Computed values

When gallium and phosphorus co-doped Hf0.5Zr0.5O2, antipolar orthorhombic phase (Pbca), at 3.12% and 3.12% of cation sites, respectively (stress-free, one quasi-random Hf15Zr15GaPO64 cell) is calculated with r²SCAN+rVV10, the effective coordination number of P is 3.9, the mean bond length of P is 1.559 Å, the effective coordination number of O is 3.2 and the mean bond length of O is 2.093 Å.

When the polar Pca2₁ phase of Hf0.5Zr0.5O2 with 3.12 cat.% Y and 3.12 cat.% P (stress-free, one quasi-random Hf15Zr15YPO64 cell) is calculated with r²SCAN+rVV10, the effective coordination number of P is 4.0, the mean bond length of P is 1.567 Å, the effective coordination number of O is 3.2 and the mean bond length of O is 2.097 Å.